Hf3P2 (Pnma) by DFT-r2SCAN -> theoretical density 11.08 g/cm³, decomposition energy (negative if stable) -26 meV atom⁻¹, atomisation energy per atom 6.43 eV per atom, DOS at the Fermi level 0.41 per eV per atom; vs experimental value: density 11.1 g/cm³ (X-ray)
(121) Y16Al15TiO48 surface (P-1) by DFT-r2SCAN -> γ_surf 1.63 J/m^2
Mg2GeO4 (Imma) by DFT-r2SCAN -> electronic dielectric permittivity εel (r2SCAN meta-GGA) 3.17
Pb7Ni8NbI8O48 (P1) by DFT-HSE06 -> mean atomic volume 13.3 Å³/atom
Ca3Au4 (R-3) by DFT-r2SCAN -> mean atomic volume 23.2 Å³/atom
calcite-type SrCO3 (R-3c) by DFT-HSE06 -> magnetic moment 0.00 Bohr magnetons per atom
CuGaSnS4 (I-4) by DFT-HSE06 -> calculated smallest direct gap 2.12 eV, calculated band gap including spin-orbit coupling 2.12 eV
BaSb2B2O7 (R32) by r2SCAN+rVV10 -> theoretical density 5.25 g/cm³, decomposition energy (negative if stable) 12 meV atom⁻¹, atomisation energy per atom 5.68 eV per atom